Calculated properties

formula	symmetry	case	functional	remark	surface energy γ [J/m^2]
PbTlHf4B6 (0001) surface	P3m1, no. 156	-	r2SCAN	-	0.33
Nb2ZrCl6 (011) surface	P-1, no. 2	-	r2SCAN+rVV10	-	0.24
SrCa3Lu8O16	Pm	(001) surface	r2SCAN	-	1.07
WTl2O6 (10-10) surface	P321, no. 150	-	r2SCAN	-	0.84
BiNa3O4 (010) surface	P2/c, no. 13	-	r2SCAN	-	0.69
Re5WZr3 (02-21) surface	R-3, no. 148	-	r2SCAN	-	3.10
Ni2CaSi2 (103) surface	I4/mmm, no. 139	treated as non-magnetic	r2SCAN	-	1.28
Mg15AlTe8Se8	Cm	(111) surface	r2SCAN	-	0.40
Cd6Mg24AgTlO32 (010) surface	Cm, no. 8	-	r2SCAN	-	1.37
Bi2CuNd (001) surface	P4/nmm, no. 129	-	r2SCAN+rVV10	-	0.95
Rh2Pd2CsO8 (100) surface	P42/m, no. 84	-	r2SCAN	-	0.61
NbTaTi2C4 (100) surface	I-4m2, no. 119	-	PBEsol	-	1.79
Ti4GaC3Bi (0001) surface	R3m, no. 160	-	r2SCAN	-	0.24
Sr16Ge3As2Te7 (10-3) surface	P1, no. 1	-	r2SCAN+rVV10	may be polar	0.67
Cs6NaPb5Br18	P-1	(100) surface	r2SCAN+rVV10	-	0.27
AcAt3	P63/m	(12-30) surface	r2SCAN+rVV10	perhaps lowered by a distortion	0.19